With r²SCAN with independent particles and r²SCAN's gap, we obtain for Ag2ZnP2O7 [P42/mnm] (gap: own, wavelength: 486, thickness: 500) an optical absorption coefficient α at 486 nm of 0.00 per μm, a maximum theoretical power conversion efficiency (PCE) of a solar absorber layer 500 nm thick of 1.3 % and an independent-particle electronic dielectric constant of 3.16.